First-principles data

Formula & Space group & System & Method & Remark & Density of states within about 0.4 eV of the Fermi energy [states/eV per atom] \\
\hline
Ge$_{6}$C & R3m & neutral C self-interstitial (C$_{i}$), 42-atom cell & DFT-HSE06 & - & 0.044 \\
Ti$_{2}$WMoS$_{8}$ & Imm2 & neutral W on the Ti site (W$_{Ti}$), 24-atom cell & r2SCAN+D3(BJ) & doubtful: the average over energy may be far from the value at the Fermi level itself, and can even change the other way & 0.315 \\